Computed values

formula, symmetry, case, method, remark, result
4H-silicon carbide, -, "Ti_{Si}–H_{i} pair, 4H polytype, charge 0, spin 1/2, on the quasi-cubic site of Si, about Cs symmetry", HSE06, this charge is never the stable one, total spin population on the C atoms 0.10 electrons; total spin population on the H atoms 0.05 electrons; total spin population on the Si atoms 0.09 electrons; total spin population on the Ti atoms 0.76 electrons
CH3 adsorbed on Al/Ir-terminated IrAl(110) precovered with 7.8 Cl per nm², -, 1.02 nm² cell, r2SCAN+rVV10//rev-vdW-DF2, "the same calculation in rev-vdW-DF2 missed its lab check on clean surfaces; the layer rearranges into a higher form than its reference, and a lower one may exist", binding energy to the surface (negative if bound) -1.08 eV; adsorption energy relative to that on the clean surface (positive = destabilized) 0.85 eV
surface reaction SiI2OH* → SiI2* + OH* on tetragonal MoSi2(110) (Mo/Si termination), -, -, harmonic transition-state theory on rev-vdW-DF2, this method missed its lab check on barriers, "log10 of the forward rate constant in s⁻¹ at 200 °C 0.8; log10 of the forward rate constant in s⁻¹ at 300 °C 2.7; log10 of the forward rate constant in s⁻¹ at 400 °C 4.0; log10 k_b (s⁻¹ per site, unit coverages) at 300 °C 8.0"
"third intermediate of the wet etch of Si₃N₄ by aqueous H2F3⁻, for cleavage of the Si-N bond of the cluster Si(NH2)3-NH2", -, "3 further explicit waters, etchant at 1 mol/L, associative path; at this point: adduct", ωB97M-V/SMD//B3LYP-D4, -, Si-N Wiberg bond order (bond to the leaving group) 0.79; IAO atomic charge at the Si centre 1.79 e; intrinsic atomic orbital (IAO) charge of the departing nitrogen -1.01 e; Wiberg index of the Si–F bond just formed 0.49
Al3Li, Pm-3m, N_{i}–Vac_{Li} pair, RPBE + defect scattering theory, not checked against measurements, specific residual resistivity (dilute limit) 9.29 μΩ cm per at.%
amorphous InGaZnO4 with 6.9 OH/nm², -, "band of the torsion of OH bonded to Ga (one mode per cell) at the reacting site after the step O-H* + AlMe3 → O-AlMe2* + CH4, 1.2 nm² cell", PBEsol, "such values missed their lab check in r2SCAN+rVV10; one small patch, and a learned potential made the glass; the product may have lower forms", harmonic frequency 426 cm^-1
"amorphous mixed oxide of indium, gallium and zinc in the atomic proportions 1:3:2", -, "O atom (neighbours Ga at 1.78 Å (which has 4 O), In at 2.04 Å (5 O), In at 2.13 Å (5 O)), defect-free, quenched sample 8, 1 eV broadening, energy scale calibrated to ZnO's measured peak", r2SCAN with a full core hole, not checked against measurements; a learned potential made the glass, X-ray absorption cross-section σ at O K-edge peak 1 of 3 0.84 Mb; O K-edge absorption cross section at the 2nd of 3 peaks 0.77 Mb; σ_abs at the 3rd of 3 O K-edge peaks 1.07 Mb
ZnSe (zinc selenide), -, point defect Cd_{Zn}, DD-RSH-CAM, -, sole stable charge state 0.00 e
amorphous oxide of In and Zn in the atomic ratio 5:1, -, "O atom (bonded to 3 In and 1 Zn; 2.79 Å from the defect) at an O vacancy holding one H (charge +1; as H on metal; the missing O was bonded to 4 In; nearest metals In at 2.1 Å, In at 2.2 Å, In at 2.2 Å, In at 2.4 Å and In at 3.8 Å)", r2SCAN, "not checked against measurements; a learned potential made the glass; includes a lasting rearrangement of the glass; without the cell's charged background, about 0.2 eV higher per unit of positive charge; with the core hole its sign may differ", initial-state O 1s core-level shift (CLS) from the mean O binding energy in the defect-free film 0.15 eV; initial-state O 1s core-level binding energy shift relative to the same atom in the defect-free structure -0.11 eV
Sc at the Σ5 (310)[001] symmetric tilt grain boundary in bcc Mo, -, "substituting for Mo, 3.19 solute atoms per nm²", r2SCAN + Landauer transport, this method missed its lab check on pure metals' clean boundaries; may not be converged, ΔRA relative to the clean boundary 0.329 fΩ m²; resistance–area product (RA) 0.997 fΩ m²; mean electron reflectivity 55.0 %; Landauer conductance per unit area 0.5521 ×10¹⁵ S/m²
Nb4N3, I4/mmm, "point defect Re_{Nb}, the lowest of the inequivalent sites", r2SCAN, not checked against measurements, heat of solution of rhenium (references: bulk Re and bulk Nb) 2.24 eV
amorphous Ga-Zn oxide (Ga:Zn = 5:1), -, "O atom (bonded to 2 Ga and 1 Zn; 2.34 Å from the defect) at an O vacancy (charge 0; the missing O was bonded to 3 Ga; nearest metals Ga at 1.2 Å, Ga at 1.7 Å, Ga at 2.6 Å, Ga at 3.1 Å and Ga at 3.1 Å)", r2SCAN, such values missed their lab check; a learned potential made the glass; includes a lasting rearrangement of the glass, ¹⁷O NMR quadrupolar coupling parameter C_Q 5.24 MHz; quadrupolar asymmetry parameter η_Q 0.80
"AlN with dual cation substitution by Ca (16.7%) and Zr (16.7%) in the layered-hexagonal (h-BN-type) phase, layers held planar", -, "clamped to the wurtzite phase's (0001) plane at +1% biaxial strain, one quasi-random Al32Ca8Zr8N48 cell", PBEsol, not checked against measurements, a-axis lattice parameter 3.343 Å; c-axis lattice constant 4.585 Å
"ZrO2(001) (monoclinic, hydroxylated, bridging OH at 7.5 nm⁻²)", -, "surface Zr atom (bonded to 6 O, and to N of the adsorbate; 1.1 Å below the adsorbate-free surface's top heavy atom) beside the adsorbed product of the step O-H* + Ta(NMe2)5 → O-Ta(NMe2)4* + HNMe2, coverage 0.93 per nm²", r2SCAN ΔSCF on r2SCAN+rVV10 geometries, "its lab check passed, but had no case like this; the product may have lower forms; less sure for a transition metal in a compound", Zr 3d5/2 relative binding energy (substrate line set to zero) 0.01 eV; initial-state term of ΔE_B(Zr 3d5/2) relative to the substrate line 0.03 eV; final-state term of ΔE_B(Zr 3d5/2) relative to the substrate peak -0.02 eV
missing oxygen atom near the interface of o-HfO2(100) on a-Al2O3, -, "5.9 Å into the orthorhombic HfO2 from interface 1, at a site bonded to 3 Hf", r2SCAN, one site in one model; shallow levels aren't counted; the defect moves or rebonds away from this site, lowest-formation-energy charge state at the VBM of orthorhombic HfO2 2 e; stable charge q for E_F at the CBM of orthorhombic HfO2 -2 e
antipolar orthorhombic (Pbca) ZrO2 with Si on 3.12% of the cation sites and Ti on 3.12% of the cation sites, -, "stress-free, one quasi-random Zr30SiTiO64 cell", r2SCAN+rVV10, not checked against measurements; the polar phase is strongly distorted, energy relative to the polar o-phase (Pca2_1) 5.2 meV per formula unit
orthorhombic-phase (100) Hf0.5Zr0.5O2 on top of a-SiO2, -, added Al atom (bonded to 4 O at 1.77 to 1.83 Å; 1.7 Å into the orthorhombic Hf0.5Zr0.5O2 from the interface) at an O vacancy with 2 Al in place of Hf and Zr beside it (charge 0; 1.1 Å into the orthorhombic Hf0.5Zr0.5O2 from the interface) in a stack, PBEsol ΔSCF on HSE06 geometries, atoms' shifts narrowly missed their lab check; one small model of the interface; the alloy is an ordered stand-in, "core-level Al 2p binding energy (from the valence band maximum of orthorhombic Hf0.5Zr0.5O2, calibrated to one measured line) 72.75 eV"
"amorphous mixed oxide of indium, gallium and zinc in the atomic proportions 2:1:3", -, "In atom (bonded to 6 O; 3.63 Å from the defect) at two interstitial H from a split H2 (charge 0; as one H on metal and a hydroxyl; the metals nearest to either H are Zn at 1.7 Å, Zn at 1.8 Å, Zn at 2.2 Å, In at 2.6 Å and In at 2.8 Å)", r2SCAN, "such values missed their lab check, which had only other elements; a learned potential made the glass", quadrupole coupling constant C_Q of ¹¹⁵In 95 MHz; quadrupolar asymmetry parameter η_Q 0.74
loss of the Me-amd ligand from gas-phase Pt(OH)(Me-amd) to give Pt(OH), -, "Me-amd: N,N'-dimethylacetamidinato", B2GP-PLYP-D3(BJ)//ωB97X-D3(BJ), not checked against measurements, bond dissociation energy (BDE) at 0 K 4.14 eV
sinoite (disilicon dinitride oxide), -, "F_{O}–P_{Si} pair, charge +1, spin 1/2, about C1 symmetry, nucleus: O with 2 Si at 1.61 to 1.63 Å, 2.98 Å from the atom with the most spin", r2SCAN on HSE06 geometries, -, eQV_zz/h at the ¹⁷O nucleus -4.97 MHz; site spin magnetisation (Voronoi-cell integration) 0.029 electrons
(10-10)-oriented LaCl3 surface, -, "reaction La(C2H5)3* → La vacancy + La(C2H5)3(g) at a top La atom (originally bonded to 8 Cl), 1.96 nm² cell", HSE06-D3(BJ)//r2SCAN+rVV10, not checked against measurements, E_des of the etch product 4.08 eV
monoclinic hafnium oxide, -, "W_{Hf}–Vac_{O} pair, charge -1, spin 3/2, on the O site with 3 Hf at a mean 2.08 Å, about C1 symmetry, nucleus: W with 5 O at 2.02 to 2.68 Å, part of the defect and with the most spin", HSE06, -, site spin magnetisation (Voronoi-cell integration) 2.189 electrons; atomic s spin population ρ_s (PAW sphere) 0.147 electrons; atomic p spin population ρ_p (PAW sphere) 0.004 electrons; d-projected spin magnetization within the atom's PAW sphere 1.916 electrons; f component of the site's PAW-sphere spin magnetisation 0.002 electrons
"amorphous mixed oxide of indium, gallium and zinc in the atomic proportions 1:1:4", -, "O atom (bonded to 2 In and 1 Zn; to 2 In and 2 Zn without the defect; 3.05 Å from the defect) at interstitial H (charge -1; as a hydroxyl; nearest metals Zn at 2.5 Å, Zn at 2.5 Å, In at 2.7 Å, Zn at 2.7 Å and Zn at 2.8 Å)", LAK on r2SCAN geometries, "such values missed their lab check; a learned potential made the glass; metals trap two of the electrons, and in HSE06 such forms are almost never as stable as charge +1; includes a lasting rearrangement of the glass", ¹⁷O NMR quadrupolar coupling parameter C_Q 4.46 MHz
MgO (magnesium oxide), -, "B_{Mg}–B_{Mg} pair, charge +1, spin 1/2, about C2 symmetry, nucleus: O with 1 B at 1.49 Å and 5 Mg at 2.10 to 2.38 Å, 1.49 Å from the atom with the most spin, mean of 2 alike", HSE06, this charge is never the stable one, isotropic hyperfine interaction with the oxygen-17 nucleus -22.5 MHz; ¹⁷O dipolar hyperfine coupling T (A∥ = a_iso + 2T) -9.66 MHz; eQV_zz/h at the ¹⁷O nucleus -4.45 MHz; electric field gradient asymmetry parameter 0.28; site spin magnetisation (Voronoi-cell integration) 0.054 electrons; atomic s spin population ρ_s (PAW sphere) 0.003 electrons